Simulation summary

Task: estimate the r2SCAN result for Fe4Pd2Pt3 in C2/m.
Answer: magnetisation 1.34 T and spin polarisation at Fermi level -66 %